First-principles data

lanthanum aluminum iridium oxide La2AlIrO6 (No. 14), (11-2) slab
functional: DFT (PBEsol)
specific surface energy: 1.47 J/m2

nickel aluminum germanide Ni3Al2Ge2 (No. 166)
functional: DFT (PBEsol)
density: 6.76 g/cc
energy relative to the most stable decomposition products: 82 meV/atom
N(EF): 0.41 per eV per atom